DFT results

formula & symmetry & system & theory & remark & initial-state Be 1s core-level binding-energy shift relative to the perfect crystal, averaged over 2 atoms 1.8 Å from the defect center [eV] & initial-state Be 1s core-level binding-energy shift relative to the perfect crystal, averaged over 2 atoms 2.4 Å from the defect center [eV] & initial-state Be 1s core-level binding-energy shift relative to the perfect crystal, averaged over 2 atoms 2.7 Å from the defect center [eV] & initial-state Be 1s core-level binding-energy shift relative to the perfect crystal, averaged over 2 atoms 2.8 Å from the defect center [eV] & Be 1s XPS binding energy shift from the pristine host (initial-state approximation, one atom 3.3 Å away from the defect center) [eV] & initial-state Be 1s core-level binding-energy shift relative to the perfect crystal, averaged over 2 atoms 3.4 Å from the defect center [eV] \\
\hline
wurtzite BeO & P63mc & B on Be's site, charge -1 & r²SCAN & such values missed their lab check, which had only other elements; functionals differ on Be's initial-state shifts & -0.89 & -0.27 & -0.54 & -0.49 & -0.97 & -1.00 \\